DFT results

Compound & Symmetry & Case & Theory & Result \\
\hline
CdCuO$_7$V$_2$ & C2, #5 & - & SevenNet-l3i5 (machine-learned potential) & frequency of the lowest Γ-point optical mode (negative values denote imaginary frequencies) -39.36 1/cm \\
C15 MgZn$_2$ & Fd$\bar{3}$m, #227 & - & rVV10 & frequency of the lowest Γ-point optical mode (negative values denote imaginary frequencies) 58.08 1/cm \\
Mg2SSe & P3m1 & +1% uniaxial strain along [0001] & DFT (PBEsol) & frequency of the lowest Γ-point optical mode (negative values denote imaginary frequencies) 68.43 1/cm; ⟨ε$_∞$⟩ 4.432 \\
O$_3$W & Pm$\bar{3}$m, #221 & - & DFT (r2SCAN) & frequency of the lowest Γ-point optical mode (negative values denote imaginary frequencies) -275.0 1/cm \\